DFT results

With PBEsol, we obtain for the band of the Si-O stretch of OH bonded to Si (mixed with the motion of the slab's own bonds; 3 modes per cell) at the reacting site after the step O-H* + HfI4 → O-HfI3* + HI on Q³ α-cristobalite SiO₂(101) surface (4.9 SiOH nm⁻²) (1.6 nm² supercell) (remark: not checked against measurements; the product may have lower forms; rough, from few k-points) a per-cell infrared absorption intensity summed over x and y in the surface plane of 220 km/mol.

With r2SCAN+rVV10, we obtain for the band of the Hf-N stretch of N bonded to two C and Hf (mixed with the rock of CH3 bonded to N; symmetric N-C stretch of CH3 bonded to N; 2 modes per cell) at the reacting site after the step Si-H* + HfCp(NMe2)3 → Si-Hf(C5H5)(NMe2)2* + HNMe2 on Si(100)-(2×1), with one H on each dimer atom (1.2 nm² cell) (remark: not checked against measurements; the product may have lower forms) an IR intensity per cell from the dynamic dipole normal to the surface of 0.6 km/mol.

Calculations on the band of the symmetric N-H stretch of hydrogen-bonded NH2 bonded to Hf and Si (one mode per cell) at the reacting site after the step N-H* + HfCl4 → N-HfCl3* + HCl on β-Si₃N₄(0001) (NH₂: 6.0 nm⁻², NH: 6.0 nm⁻²) (1.5 nm² supercell) with PBEsol (remark: not checked against measurements; the product may have lower forms) yield an IR intensity per cell from the dynamic dipole normal to the surface of 0.2 km/mol.

Calculations on the band of the symmetric C-H stretch of CH3 bonded to Al (one mode per cell) at the reacting site before the step Cl* + AlMe2* → AlMe2Cl (earlier: AlMe2Cl monomer dissociates at its bond to Cl) on Rh(111) with no preadsorbed species (1.0 nm² supercell) with rev-vdW-DF2 (remark: not checked against measurements) yield an IR intensity per cell from the dynamic dipole normal to the surface of 5.6 km/mol.

Calculations on the band of the Ga-O stretch of O bonded to Ga and Si (mixed with the Si-O stretch of O bonded to Ga and Si; 2 modes per cell) at the reacting site after the step O-H* + O-SiH2(NEt2)* → (O)2SiH2* + HNEt2 (earlier: SiH2(NEt2)2 binds at O-H and loses NEt2 as HNEt2) on OH-terminated amorphous InGaZnO₄ (6.9 OH nm⁻²) (1.2 nm² supercell) with PBEsol (remark: not checked against measurements; one small patch, and a learned potential made the glass; the product may have lower forms) yield an IR intensity per cell from the dynamic dipole normal to the surface of 15 km/mol.

Calculations on the band of the rock of CH3 bonded to N (the 2nd highest in wavenumber of 4 such; one mode per cell) at the reacting site after the step SiMe2(NMe2)2 → SiMe2(NMe2)* + NMe2* on (0001)-oriented α-Al₂O₃ with a bare surface (1.4 nm² supercell) with rev-vdW-DF2 (remark: not checked against measurements; other bonds also changed, which the equation doesn't show; the product may have lower forms) yield an IR intensity per cell from the dynamic dipole normal to the surface of 1.6 km/mol.

Calculations on the band of the C-H stretch of CH3 bonded to Al and Mo (the lower in wavenumber of 2 such; one mode per cell) at the reacting site after the step AlMe3 → AlMe2* + Me* on Mo(110) with no preadsorbed species (1.1 nm² supercell) with PBEsol (remark: not checked against measurements; the product may have lower forms) yield an IR intensity per cell from the dynamic dipole normal to the surface of 0.9 km/mol.

Calculations on the band of the umbrella of CH3 bonded to C (one mode per cell) at the reacting site after the step Pt(MeCp)Me3 → Pt(MeCp)Me2* + Me* on Ru(0001)-(2×2)-O (hcp hollow, 1/4 ML) (1.0 nm² supercell) with rev-vdW-DF2 (remark: not checked against measurements; the product may have lower forms) yield an IR intensity per cell from the dynamic dipole normal to the surface of 0.3 km/mol.

With r2SCAN+rVV10, we obtain for the band of the bend of OH bonded to two Hf (the lower in wavenumber of 2 such; 2 modes per cell) at the reacting site after the step O-H* + MoOCl4 → O-MoOCl3* + HCl on hydroxylated monoclinic HfO2(-111), with 2.3 terminal OH and 2.3 bridging OH per nm² (1.3 nm² cell) (remark: not checked against measurements; other bonds also changed, which the equation doesn't show; the product may have lower forms; less sure, as it couples to atoms that were held) an IR intensity per cell from the dynamic dipole normal to the surface of 17 km/mol.